r2SCAN+rVV10 predicts that a surface O atom (bonded to Zn, and to Si of the adsorbate; 0.6 Å above the adsorbate-free surface's top heavy atom) beside the adsorbed product of the step SiCl3* → SiCl2* + Cl* (earlier: Si2Cl6 dissociates at its bond to SiCl3; SiCl3 = trichlorosilyl) on bare wurtzite ZnO(10-10) (coverage 0.75 per nm²) (remark: the product may have lower forms) has a bond length d(O-Zn) of 1.94 Å and an O(surface)-Si(adsorbate) bond distance of 1.58 Å.
HSE06 predicts that the Ti–Hf complex (Ti_Al–Hf_Al) in wurtzite AlN (charge 0, spin 1, about C1 symmetry, nucleus: Al with 4 N at 1.86 to 1.91 Å, 3.2 Å from the atom with the most spin) (remark: the isotropic part lacks core polarization) has an a_iso(²⁷Al) of 10.5 MHz and a ²⁷Al anisotropic hyperfine constant b (A∥ = a + 2b) of 0.83 MHz.
r²SCAN gives Mg-doped polar orthorhombic (Pca2_1) ZrO2 with Mg on 3.12% of cation sites, compensating vacancies on 1.56% and uncompensated vacancies on 3.12% of the O sites (zero stress, single Zr31MgO61 SQS, homogeneous polarization switching via Pbcm, O ions crossing the cation planes) (remark: the same calculation in r2SCAN+rVV10 missed its lab check; real films switch at far lower fields) an intrinsic coercive field from the maximum slope of the switching path, forward of 13.5 MV/cm and an intrinsic coercive field for backward switching, from the steepest slope of the energy path of 13.1 MV/cm.
harmonic transition-state theory on rev-vdW-DF2 gives CH3CHCH3* dissociating to CH3CHCH2* + H* on Al/Cu-terminated θ-CuAl2(101) (remark: this method missed its lab check on barriers) a log10(k_f/s⁻¹) at 200 °C of -0.7, a log10(k_f/s⁻¹) at 300 °C of 1.7, a log10(k_f/s⁻¹) at 400 °C of 3.4 and a base-10 logarithm of the per-site reverse rate constant in s⁻¹ at 300 °C and unit coverages of 7.0.
RPBE//rev-vdW-DF2 gives a CH3CH(CH2)CH3 adlayer on Al-terminated D0₂₃ ZrAl3(110) (surface cell area 1.47 nm²) (remark: not checked against measurements; the surface itself rearranges; may be far too high, as forms that rebuild the surface were set aside) an E_f per adsorbate at 6.1 nm⁻² (average, referenced to CH4(g) and H2(g)) of 4.61 eV.
r²SCAN gives Al on C's site next to Mg on C's site in C (Fd-3m) (in its lowest form at each charge) a donor level (+1/0) above E_v of 0.38 eV, a rate of change with pressure of E_T − E_V for the (+1/0) level of -3 meV/GPa and a pressure coefficient of the (+1/0) transition level relative to the conduction band, as depth below the CBM of 8 meV/GPa.
RPBE//rev-vdW-DF2 predicts that the reaction Ti(CH3)2Cp2* → Ti(CH3)2(Cp)* + (Cp)* on Si-terminated C54-TiSi2(111) precovered with 13.2 H per nm² (surface cell area 1.82 nm²) (remark: the layer has a lower arrangement that the search missed; the surface itself rearranges; counts from the reactant's rearranged layer; the top may be too high, as its layer is in a higher form than the reactant's; the search may have missed a lower arrangement of the layer; may include a further rebuilding of the surface; a lower path may have been missed) has an E_TS − E(gas-phase reactant) of 2.62 eV.
PBEsol predicts that Ta randomly substituted for W in cubic W (Im-3m) (concentration of 6.0 per 100 host sites) has a minimum Ta–Ta nearest-neighbor distance of 2.75 Å, a minimum Ta–W nearest-neighbor distance of 2.71 Å and a minimum W–W nearest-neighbor distance of 2.69 Å.
PBEsol on HSE06 geometries gives an O vacancy (charge 0; 2.7 Å into the amorphous HfO2 from the SiO2/HfO2 interface nearest the channel's upper face; nearest its centre are Hf at 2.0 Å, Hf at 2.1 Å and Hf at 2.2 Å) in a stack of Si(001)/SiO2/HfO2 stack (remark: atoms' shifts narrowly missed their lab check; one small model of the interface) an initial-state O 1s BE shift due to the defect for the atom with the higher of 2 distinct values 2.7 Å from its center of 0.10 eV, a defect-induced initial-state O 1s binding-energy shift averaged over 2 atoms 2.9 Å from the defect center of 0.02 eV, an initial-state O 1s binding energy shift due to the defect, for a single atom 3.1 Å from the defect centre of 0.09 eV, an initial-state O 1s binding energy shift due to the defect, for a single atom 3.2 Å from the defect centre of 0.03 eV, an initial-state Si 2p binding energy shift due to the defect, for a single atom 3.4 Å from the defect centre of 0.11 eV and a defect-induced initial-state O 1s binding-energy shift averaged over 2 atoms 3.4 Å from the defect center of -0.03 eV.
HSE06 ΔSCF on r2SCAN geometries predicts that an O atom (neighbours Zn at 1.92 Å (which has 4 O), Ga at 1.95 Å (4 O), In at 2.19 Å (5 O), In at 2.46 Å (6 O); 2.85 Å from the defect) at an O vacancy (charge 0; the missing O was bonded to 1 In and 2 Ga; nearest metals Ga at 1.6 Å, In at 1.7 Å, Ga at 2.2 Å, Zn at 2.9 Å and In at 3.1 Å) in amorphous oxide with a metal composition of In:Ga:Zn = 2:3:1 (remark: not checked against measurements; a learned potential made the glass) has an O 1s core-level binding energy shift relative to the O average in the defect-free film of 0.48 eV.
LAK on r2SCAN geometries gives an In atom (bonded to 5 O; 2.54 Å from the defect) at interstitial H (charge -1; as a hydroxyl; nearest metals Ga at 2.3 Å, Ga at 2.5 Å, In at 2.5 Å, In at 3.2 Å and In at 3.2 Å) in amorphous oxide of In and Ga in the atomic ratio 1:1 (remark: such values missed their lab check, which had only other elements; a learned potential made the glass; metals trap two of the electrons, and in HSE06 such forms are almost never as stable as charge +1; includes a lasting rearrangement of the glass) a quadrupole coupling constant C_Q of ¹¹⁵In of 220 MHz.
r2SCAN+rVV10//rev-vdW-DF2 predicts that hydrogen loss from adsorbed SiH3I (SiH3I* → SiH2I* + H*) on the Ni/Si-terminated NiSi(010) slab with bulk axes b < a < c (remark: the same calculation in rev-vdW-DF2 missed its lab check; it probably has a faster way to split) has an E_TS − E_IS, with the adsorbed reactant as initial state of 0.10 eV and an E_TS − E(gas-phase reactant) of -1.27 eV.